First-principles data

The reaction O-H* + SiH2(NEt2)2 → O-SiH2(NEt2)* + HNEt2 (SiH2(NEt2)2 = bis(diethylamino)silane) on amorphous SiO2 with 4.1 OH/nm² (cell footprint 1.45 nm², gas pressure set to 10 Pa) was studied in transition-state theory on HSE06-D3(BJ)//r2SCAN+rVV10 (remark: r2SCAN+rVV10 missed its lab check on sticking probabilities; one patch of a glass that a learned potential made; the reference surface relaxed to a lower form; the slab has a lower form), where its Arrhenius activation energy for reaction from the adsorbed state (250 °C) equals 0.45 eV, its log10 of the rate constant from the adsorbed state in s⁻¹ at 250 °C equals 7.1, its base-10 logarithm of the reverse rate coefficient in s⁻¹ at 250 °C equals 4.2 and its log10 of the reactive sticking probability at 250 °C equals -1.3.

The reaction [C8H17O3P]H* + MoCl5 → [C8H17O3P]MoCl4* + HCl at a full inhibitor layer of octylphosphonic acid (bound by OctPO3H2 + NH2* → PC8H18O3* + NH3; 4.3 per nm²) on amorphous Si3N4 with 4.3 NH2 and 4.3 NH per nm² (1.16 nm² cell, gas at 10 Pa) was studied in transition-state theory on r2SCAN+rVV10 (remark: not checked against measurements; from a constrained structure, not a true saddle; its edge-sharing tetrahedra may be unusually reactive; one patch of a glass that a learned potential made; the products lie above the transition state; the slab has a lower form; with estimated vibrations), where its Arrhenius activation energy for reaction from the adsorbed state (400 °C) equals 2.10 eV, its log₁₀ of the Arrhenius prefactor for the surface reaction starting from the adsorbed state, in s⁻¹, at 400 °C equals 10.7, its log10 of the rate constant from the adsorbed state in s⁻¹ at 400 °C equals -5.1 and its log10 of the reactive sticking probability at 400 °C equals -18.6.